Simulation summary

Ta3VMo2 (P4/mmm) by optB88-vdW => mean density of states in a window of roughly ±0.2 eV centred on E_F 1.085 states/eV per atom